Calculated properties

Formula	Symmetry	Case	Theory	r2SCAN+U band gap (own U, no V) [eV]
rhombohedral Co2F3	R-3c, #167	element: Co	r2SCAN+U (U by linear response)	1.10
trigonal ScMn2TlSe4	P-3m1, #164	element: Mn	r2SCAN+U (U by linear response)	1.85